Within r2SCAN, a freestanding 0.88-nm-thick (110)-oriented thin film of copper (Fm-3m, #225) (7 atomic layers, 300 K, current along [001]) (remark: not checked against measurements) is found to have a Sharvin conductance per width G_Sh/W at a Fermi-level offset of -0.2 eV of 10.6 G₀/nm, a Sharvin conductance per width G_Sh/W at a Fermi-level offset of -0.1 eV of 10.8 G₀/nm, a Sharvin conductance per width G_Sh/W at a Fermi-level offset of +0.1 eV of 11.0 G₀/nm and a Sharvin conductance per width G_Sh/W at a Fermi-level offset of +0.2 eV of 11.1 G₀/nm.
Within r2SCAN, a freestanding 1.07-nm-thick (111)-oriented thin film of nickel monoaluminide (Pm-3m, #221) (13 atomic layers, both faces Al-terminated, with 7.1 F atoms/nm² adsorbed in an ordered layer on the top face, 300 K, current along [1-21]) (remark: not checked against measurements) is found to have a Sharvin conductance per width G_Sh/W at a Fermi-level offset of -0.2 eV of 10.8 G₀/nm, a Sharvin conductance per width G_Sh/W at a Fermi-level offset of -0.1 eV of 8.93 G₀/nm, a Sharvin conductance per width G_Sh/W at a Fermi-level offset of +0.1 eV of 10.2 G₀/nm and a Sharvin conductance per width G_Sh/W at a Fermi-level offset of +0.2 eV of 9.53 G₀/nm.
Within RPBE on rescaled r2SCAN geometries, a freestanding 1.71-nm-thick (0001)-oriented thin film of elemental ruthenium (P63/mmc, #194) (8 atomic layers, with 7.9 N atoms/nm² adsorbed in an ordered layer on the top face, 300 K, current along [11-20]) (remark: not checked against measurements) is found to have a Sharvin conductance per width G_Sh/W at a Fermi-level offset of -0.2 eV of 25.7 G₀/nm, a Sharvin conductance per width G_Sh/W at a Fermi-level offset of -0.1 eV of 26.0 G₀/nm, a Sharvin conductance per width G_Sh/W at a Fermi-level offset of +0.1 eV of 27.2 G₀/nm and a Sharvin conductance per width G_Sh/W at a Fermi-level offset of +0.2 eV of 29.4 G₀/nm.
Within PBEsol on rescaled r2SCAN geometries, a freestanding 0.45-nm-thick (112)-oriented thin film of niobium monoarsenide (I41md, #109) (4 atomic layers, unlike faces with the top one Nb-terminated, 300 K, current along [1-10]) (remark: not checked against measurements) is found to have a Sharvin conductance per width G_Sh/W at a Fermi-level offset of -0.2 eV of 2.79 G₀/nm, a Sharvin conductance per width G_Sh/W at a Fermi-level offset of -0.1 eV of 1.40 G₀/nm, a Sharvin conductance per width G_Sh/W at a Fermi-level offset of +0.1 eV of 0.878 G₀/nm and a Sharvin conductance per width G_Sh/W at a Fermi-level offset of +0.2 eV of 1.73 G₀/nm.
A freestanding 1.84-nm-thick (110)-oriented thin film of copper dialuminide (I4/mcm, #140) (17 atomic layers, both faces Al-terminated and cut 1.35 Å above the next Al layer, with 4.9 O atoms/nm² adsorbed in an ordered layer on the top face, 300 K, current along [1-1-1]) was studied in PBEsol on rescaled r2SCAN geometries (remark: not checked against measurements), where its ballistic conductance normalised to width equals 14.0 G₀/nm, its ballistic electrical conductance divided by cross-section area equals 0.587 ×10¹⁵ S/m², its (G_bal/A)/(G_bal/A)_bulk equals 0.597, its relative conductivity σ/σ_bulk (constant-τ approximation, same τ for both) equals 0.390 and its ballistic conductance relative to the clean film along the same crystal direction equals 0.728.
A freestanding 3.01-nm-thick (111)-oriented thin film of ruthenium monoaluminide (Pm-3m, #221) (35 atomic layers, both faces Al-terminated, 300 K, current along [1-21]) was studied in PBEsol + non-self-consistent spin-orbit coupling on rescaled r2SCAN geometries (remark: not checked against measurements), where its ballistic conductance normalised to width equals 33.2 G₀/nm, its ballistic electrical conductance divided by cross-section area equals 0.855 ×10¹⁵ S/m², its (G_bal/A)/(G_bal/A)_bulk equals 0.638 and its relative conductivity σ/σ_bulk (constant-τ approximation, same τ for both) equals 0.406.
Within RPBE on rescaled r2SCAN geometries, a freestanding 0.48-nm-thick (100)-oriented thin film of wolfram (Im-3m, #229) (3 atomic layers, 300 K, current along [011]) (remark: not checked against measurements; functionals differ widely on its moments) is found to have a ballistic conductance normalised to width of 10.7 G₀/nm, a ballistic electrical conductance divided by cross-section area of 1.73 ×10¹⁵ S/m², a (G_bal/A)/(G_bal/A)_bulk of 2.11, a relative conductivity σ/σ_bulk (constant-τ approximation, same τ for both) of 1.31 and a percentage of ballistic conductance carried by majority-spin electrons of 60 %.
A freestanding 0.79-nm-thick (001)-oriented thin film of dimolybdenum nitride (I41/amd, #141) (12 atomic layers, 300 K, current along the more conductive in-plane <100> axis) was studied in RPBE on rescaled r2SCAN geometries (remark: not checked against measurements), where its Sharvin conductance per width G_Sh/W at a Fermi-level offset of -0.2 eV equals 8.10 G₀/nm, its Sharvin conductance per width G_Sh/W at a Fermi-level offset of -0.1 eV equals 7.96 G₀/nm, its Sharvin conductance per width G_Sh/W at a Fermi-level offset of +0.1 eV equals 7.23 G₀/nm and its Sharvin conductance per width G_Sh/W at a Fermi-level offset of +0.2 eV equals 7.31 G₀/nm.